First-principles data

According to PBE+D3(BJ), CO4Si [Cmmm, orthorhombic] (under an applied pressure of 1 GPa) has a distance from Si to its farthest first-shell neighbor of 1.669 Å and a volume change of -1.479 %. At the PBE level, Pd3Ni5Si8 [Pm] (-1.5% biaxial strain in the (010) plane) shows a distance from Si to its farthest first-shell neighbor of 2.713 Å and a (010) out-of-plane strain of 1.952 %. According to PBEsol, ordered Si0.5Ge0.5 [Ama2, orthorhombic] (uniaxially strained by -1% along [010]) has a distance from Si to its farthest first-shell neighbor of 2.422 Å and a mean lateral strain ε_lat of 0.287 %. According to PBEsol, GePdPtSi [Pm, monoclinic] (uniaxially strained by -3% along [100]) has a distance from Si to its farthest first-shell neighbor of 2.874 Å and a mean lateral strain ε_lat of 1.098 %.